Computed values

antiperovskite Sc3InN (Pm-3m)
functional: SevenNet-l3i5 (machine-learned potential)
lowest optical phonon at the zone centre (negative if imaginary): 108.0 cm⁻¹

orthorhombic SnZrSrBaO6 (Pmmm, no. 47)
functional: GGA-PBEsol
lowest optical phonon at the zone centre (negative if imaginary): -87.71 cm⁻¹